DFT results

## V2Ti2O7 (C2/m)
r2SCAN + SOC results
local orbital moment on V with [−0.11 0 1] as the spin quantisation axis: -0.035 μ_B

## RhCoFeV (I-4m2)
r2SCAN + SOC results
Fe orbital moment for magnetization along the c axis: 0.054 μ_B
Rh orbital moment for magnetization along the c axis: 0.034 μ_B
orbital contribution to the V magnetic moment with spins oriented along the a axis: -0.019 μ_B
orbital contribution to the Fe magnetic moment with spins oriented along the a axis: 0.057 μ_B

## Ti2FeCoSb2 (P-4m2)
r2SCAN + SOC results
Fe orbital moment for magnetization along the c axis: 0.048 μ_B
orbital contribution to the Fe magnetic moment with spins oriented along the a axis: 0.050 μ_B

## FeNaO2 (Pna21)
r2SCAN + SOC results
Fe orbital moment for magnetization along the c axis: 0.016 μ_B
m_orb(Fe) for M ∥ b: 0.016 μ_B

## EuRb2Cl4 (I4/mmm)
r2SCAN + SOC results
Eu orbital moment for magnetization along the c axis: -0.003 μ_B
orbital contribution to the Eu magnetic moment with spins oriented along the a axis: 0.001 μ_B

## LaCoNiAs2 (P4/nmm)
r2SCAN + SOC results
La orbital moment for magnetization along the c axis: -0.005 μ_B
orbital contribution to the La magnetic moment with spins oriented along the a axis: -0.008 μ_B

## MoPt12Al3 (P4/mmm)
r2SCAN + SOC results
Mo orbital moment for magnetization along the c axis: 0.034 μ_B
orbital contribution to the Mo magnetic moment with spins oriented along the a axis: 0.022 μ_B

## Sn2MnSbO8 (Cmmm)
r2SCAN + SOC results
Mn orbital moment for magnetization along the c axis: -0.016 μ_B

## NaBa3RuO6 (R-3c)
r2SCAN + SOC results
Ru orbital moment for magnetization along the c axis: -0.008 μ_B
orbital contribution to the Ru magnetic moment with spins oriented along the a axis: -0.009 μ_B

## Ni17Sr2 (R-3m)
r2SCAN + SOC results
Sr orbital moment for magnetization along the c axis: -0.002 μ_B
orbital contribution to the Sr magnetic moment with spins oriented along the a axis: -0.002 μ_B

## MnScSi (P4/nmm)
r2SCAN + SOC results
Mn orbital moment for magnetization along the c axis: 0.012 μ_B
orbital contribution to the Mn magnetic moment with spins oriented along the a axis: 0.018 μ_B

## In2MnTeO8 (Cmmm)
r2SCAN + SOC results
local orbital moment on Mn with [0.08 1 0] as the spin quantisation axis: -0.021 μ_B

## Pt3Co2Ti4 (P-3m1)
r2SCAN + SOC results
local orbital moment on Co with [−0.04 −0.09 1] as the spin quantisation axis: 0.044 μ_B
local orbital moment on Co with [0.50 1 0.02] as the spin quantisation axis: 0.043 μ_B

## IrTiBaO6 (P312)
r2SCAN + SOC results
local orbital moment on Ir with [−0.13 0 1] as the spin quantisation axis: -0.027 μ_B
local orbital moment on O with [−0.13 0 1] as the spin quantisation axis: 0.015 μ_B
local orbital moment on Ir with [1 0 0.10] as the spin quantisation axis: -0.021 μ_B
local orbital moment on O with [1 0 0.10] as the spin quantisation axis: 0.011 μ_B

## CaFeB (P4/nmm)
r2SCAN + SOC results
Fe orbital moment for magnetization along the c axis: 0.020 μ_B
orbital contribution to the Fe magnetic moment with spins oriented along the a axis: 0.040 μ_B

## Pd6VSb (P4/mmm)
r2SCAN + SOC results
V orbital moment for magnetization along the c axis: 0.002 μ_B
Sb orbital moment for magnetization along the c axis: 0.002 μ_B
orbital contribution to the V magnetic moment with spins oriented along the a axis: 0.015 μ_B
orbital contribution to the Sb magnetic moment with spins oriented along the a axis: 0.000 μ_B